DFT results

Crystal  Space group  Case  Method  Remark  Mean outward relaxation of the nearest neighbours around the defect [angstrom]  Maximum host-atom displacement [angstrom]
TaNi6In  P4/mmm  neutral Ni vacancy (next to 4 In and 8 Ni), 32-atom cell  DFT (r2SCAN)  -  -0.004  0.105
Ga3PAsSb  Pmn21  neutral As-on-P antisite, 24-atom cell  DFT (r2SCAN)  -  0.063  0.075
SrMg4Zn intermetallic  Pmma  neutral missing strontium atom, 48-atom supercell  DFT (r2SCAN)  -  -0.059  0.116
In2Ga3PSb4  Cm  neutral missing indium atom (site 1 of 2), 30-atom supercell  DFT (r2SCAN)  -  -0.481  0.556
Sr4YTe5 (strontium yttrium telluride)  I4/m  neutral missing tellurium atom (next to 4 Sr and 2 Y), 30-atom supercell  DFT (r2SCAN)  -  -0.011  0.197
IrIn3 intermetallic  Cmcm  neutral missing indium atom (3-fold site), 24-atom supercell  DFT (r2SCAN)  -  0.224  0.315
ordered Na0.8Li0.2I  Immm  neutral missing iodine atom (site 3 of 3), 50-atom supercell  DFT (r2SCAN)  -  -0.107  0.160
Ga2SSe2  Cm  neutral missing selenium atom (3-fold site), 30-atom supercell  DFT (r2SCAN)  -  -0.374  0.610
NaLa2TaO6 (sodium lanthanum tantalum oxide)  R3  neutral missing lanthanum atom (site 1 of 2), 30-atom supercell  DFT (r2SCAN)  doubtful: the cell, or its vacuum, may be too small for this result  0.222  0.399
Zr3TaTe8 (zirconium tantalum telluride)  R-3m  neutral missing zirconium atom, 24-atom supercell  r²SCAN+D3(BJ)  -  -0.063  0.115
Rb2Po3  Cc  neutral missing polonium atom (site 1 of 3), 30-atom supercell  DFT (PBEsol)  -  -0.305  0.579
Ga2Se3 (gallium selenide)  C2/m  neutral missing selenium atom (site 1 of 3), 30-atom supercell  r²SCAN+D3(BJ)  -  -0.045  0.799
Rb2NiF5  P4/mmm  neutral Rb vacancy, 32-atom cell  DFT (r2SCAN)  -  0.076  0.180
ordered PbS0.25Se0.75  Imm2  neutral missing sulfur atom, 32-atom supercell  DFT (PBEsol)  doubtful: the k-mesh, or the interpolation on it, may be too coarse  -0.047  0.217
V2PdAgS4 (vanadium palladium silver sulfide)  P-3m1  neutral palladium on the sulfur site (next to 1 Ag and 3 V), 32-atom supercell  DFT (r2SCAN)  -  0.148  0.154
Sc4AgZnGa2 intermetallic  R-3m  neutral missing gallium atom, 32-atom supercell  DFT (r2SCAN)  -  -0.067  0.114